HISS + transition-state theory with a kT/h prefactor predicts that Si_2O≡Si dangling bond near the Si(001)/SiO2 interface (1.2 Å into the Si from interface 1, total charge 0, reaction: Si-H + NH3 → Si-NH2 + H2) (remark: one path at one site in one model; not checked against measurements) has a log10 of the zero-point-corrected forward rate per second (at 125 °C) of 3.4, a log10 of the zero-point-corrected forward rate per second (at 400 °C) of 7.5, a log10 of the zero-point-corrected reverse rate per second (at 125 °C) of -0.1 and a log10 of the zero-point-corrected reverse rate per second (at 400 °C) of 5.5.